Calculated properties

Within r2SCAN + one-dimensional multiphonon theory with HSE06 coupling, a P–vacancy defect pair (P_C–V_C) in 4H-SiC (hk configuration on C sites, total magnetic moment 0 μ_B for q = +1 and 1 μ_B for q = 0) (remark: one charge is never the lowest (negative U); from an extrapolated curve; other routes probably dominate; such values missed their lab check badly, and real capture can be far faster) is found to have a direct multiphonon capture cross-section at 300 K (electron capture at charge +1) of 1.6e-15 cm² and a direct multiphonon capture cross-section at 300 K (hole capture at charge 0) of 8.2e-20 cm².
Within r2SCAN + one-dimensional multiphonon theory with HSE06 coupling, a Ni-on-Ti substitution in anatase TiO2 (net spin moment: 1 μB for charge +1, 0 μB for charge 0) (remark: the same atoms are lower as another defect; the host also self-traps holes; from an extrapolated curve; such values missed their lab check badly, and real capture can be far faster) is found to have a direct multiphonon capture cross-section at 300 K (hole capture at charge 0) of 2.4e-17 cm².
Within HISS + one-dimensional multiphonon theory with HSE06 coupling, a La–vacancy defect pair (La_Al–V_O) in sapphire (Al2O3) (net spin moment: 1 μB for charge -1, 0 μB for charge -2) (remark: the spin is unsure; depends on where the coupling is taken; such values missed their lab check badly, and real capture can be far faster) is found to have a direct multiphonon capture cross-section at 300 K (electron capture at charge -1) of 3.5e-18 cm².
Within HISS + one-dimensional multiphonon theory with HSE06 coupling, an Ag-on-In substitution in bixbyite In2O3 [Ia-3] (In site type: 6 × O at mean 2.19 Å, spin polarization 1 μB at q = +1 and 0 μB at q = 0, metastable minimum used for q = +1) (remark: the host also self-traps holes; from an extrapolated curve; such values missed their lab check badly, and real capture can be far faster) is found to have a direct multiphonon capture cross-section at 300 K (hole capture at charge 0) of 2.1e-15 cm².
Within HISS + one-dimensional multiphonon theory with HSE06 coupling, a C–vacancy defect pair (C_O–V_O) in monoclinic Ga2O3 (on O bonded to 3 Ga at 1.91 Å on average and O bonded to 4 Ga at 2.01 Å on average, magnetization 1 μB per cell at charge -1 and 0 μB per cell at charge -2, not the lowest-energy form at charge -2) (remark: one charge is never the lowest (negative U); such values missed their lab check badly, and real capture can be far faster) is found to have a direct multiphonon capture cross-section at 300 K (electron capture at charge -1) of 8.9e-16 cm².